Simulation summary

| Compound | System | Functional | Remark | Result |
|---|---|---|---|---|
| hydroxylated m-ZrO2(001) surface with 7.5 nm⁻² of bridging OH | reaction O-AlMeCl* + H2O → O-AlCl(OH)* + CH4 (co-reactant's ligand exchange; following O-H* + AlMe2Cl → O-AlMeCl* + CH4; the grafted Al is bonded to two O and one OH of the surface), cell area 1.07 nm² | transition-state theory on HSE06-D3(BJ)//r²SCAN+rVV10 | r2SCAN+rVV10 missed its lab check on barriers; a higher saddle may lie on the way; the barrier may be largely the molecule's release from another site | log_10 k(400 °C) for barrier crossing by the adsorbed reactant (k in s⁻¹) 4.9 |
| non-crystalline SiO2 bearing 4.1 surface OH groups per nm² | reaction O-H* + O-B(OiPr)2* → (O)2B(OiPr)* + iPrOH (later ligand exchange; following O-H* + B(OiPr)3 → O-B(OiPr)2* + iPrOH; the grafted B is bonded to one O of the surface), cell area 1.45 nm² | transition-state theory on RPBE//r²SCAN+rVV10 | r2SCAN+rVV10 missed its lab check on barriers; one patch of a glass that a learned potential made | log10 of the first-order rate constant for barrier crossing in 1/s at 100 °C 0.9; log10 of the first-order rate constant for barrier crossing in 1/s at 200 °C 3.3; log10 of the first-order rate constant for barrier crossing in 1/s at 300 °C 4.8; log10 of the first-order rate constant for barrier crossing in 1/s at 400 °C 5.9 |
| otherwise H-covered Ge(001)-2×1 | reaction Si2H5* + H* → SiH2* + SiH4(g) (elimination from an adsorbed fragment; the group's SiH3 leaves with the other site's H, and its Si atom bonds to that site) at neighbouring atoms of two dimers in one row (Ge-Si2H5 and Ge-H), 2.56 nm² cell | transition-state theory on r²SCAN+rVV10 | not checked against measurements; a lower path may exist | log k (base 10, s⁻¹), 300 °C -7.9; log k (base 10, s⁻¹), 400 °C -4.6; log k (base 10, s⁻¹), 500 °C -2.2 |
| otherwise clean Ge(111)-2×2 with adatoms | reaction CH3* + H* → CH4(g) (recombinative desorption) at an adatom and the nearest rest atom (Ge-CH3 and Sn-H), 1.66 nm² cell | transition-state theory on r²SCAN+rVV10 | this method missed its lab check on barriers | log k (base 10, s⁻¹), 300 °C -5.2; log k (base 10, s⁻¹), 400 °C -2.4; log k (base 10, s⁻¹), 500 °C -0.4 |